DFT results

Q: What does harmonic transition-state theory on rev-vdW-DF2 give for CH₃C(CH₂)CH₃* dissociation to CH₃C(CH₂)CH₂* + H* at the (321) surface of molybdenum (remark: this method missed its lab check on barriers)?
A: The log10 of the forward rate constant in s⁻¹ at 200 °C is 11.0, the log10 of the forward rate constant in s⁻¹ at 300 °C is 11.3, the log10 of the forward rate constant in s⁻¹ at 400 °C is 11.5, the lg(k_rev/s⁻¹) at 300 °C, site-normalised, unit coverages is 2.6 and the log10 of the reactive uptake coefficient per gas-surface collision at T = 300 °C is 0.0.

Q: What does harmonic transition-state theory on optB88-vdW//rev-vdW-DF2 give for the reaction hfac* + H2O* → Hhfac* + OH* on Ru(0001) (Hhfac: hexafluoroacetylacetone (enol), hfac: hexafluoroacetylacetonate) (remark: the same calculation in rev-vdW-DF2 missed its lab check on barriers; a lower minimum lies just before the saddle)?
A: The lg(kf/s⁻¹) at 200 °C, site-normalised, unit coverages is 11.4, the lg(kf/s⁻¹) at 300 °C, site-normalised, unit coverages is 11.4 and the lg(kf/s⁻¹) at 400 °C, site-normalised, unit coverages is 11.4.

Task: estimate the harmonic transition-state theory on optB88-vdW//rev-vdW-DF2 result for the reaction of adsorbed cyclo[CCHCH(O)CHCHCH] with adsorbed O to adsorbed cyclo[CCCH(O)CHCHCH] and OH on Rh(211) (remark: the same calculation in rev-vdW-DF2 missed its lab check on barriers).
Answer: lg(kf/s⁻¹) at 200 °C, site-normalised, unit coverages 1.7, lg(kf/s⁻¹) at 300 °C, site-normalised, unit coverages 3.7, lg(kf/s⁻¹) at 400 °C, site-normalised, unit coverages 5.1 and lg(k_rev/s⁻¹) at 300 °C, site-normalised, unit coverages -0.6

Task: estimate the harmonic transition-state theory on RPBE//rev-vdW-DF2 result for the reaction CH3CCH* → CH3C* + CH* on Si-terminated C54-TiSi2(111).
Answer: log10 of the forward rate constant in s⁻¹ at 200 °C -1.7, log10 of the forward rate constant in s⁻¹ at 300 °C 0.9, log10 of the forward rate constant in s⁻¹ at 400 °C 2.7, lg(k_rev/s⁻¹) at 300 °C, site-normalised, unit coverages 6.2 and log10 of the reactive uptake coefficient per gas-surface collision at T = 300 °C -3.8